First-principles data

Q: What does PBEsol give for cubic molybdenum antimonide Mo$_3$Sb (#223) (biaxially strained by +3% in the (001) plane)?
A: The D(E) averaged from about 0.2 eV below to about 0.2 eV above E$_F$ is 0.738 states/eV per atom, the strain-induced change in total energy is 37.42 meV/atom and the mean in-plane stress (negative in compression) is 11.71 GPa.

Q: What does TPSS give for rhombohedral NbVRu$_3$Pb$_2$ intermetallic (#160) (at the lattice parameters of NbVRu$_3$Ge$_2$)?
A: The D(E) averaged from about 0.2 eV below to about 0.2 eV above E$_F$ is 0.092 states/eV per atom.